Simulation summary

Calculations on NbHg2S2 (space group Cmc2_1, #36) with r2SCAN+rVV10 yield a width of the hyperbolic range of photon energy of 0.31 eV, a chroma C* of 7, a lightness L* of 68, a redness a* of 7, a yellowness b* of -2 and a least plasma energy over polarisations of 1.37 eV. Calculations on PdLuAs (space group P-62m, #189) with DFT-r2SCAN yield a width of the hyperbolic range of photon energy of 0.10 eV, a chroma C* of 3, a lightness L* of 72, a redness a* of 3, a yellowness b* of 1 and a share of sunlight that a flat surface absorbs of 56 %.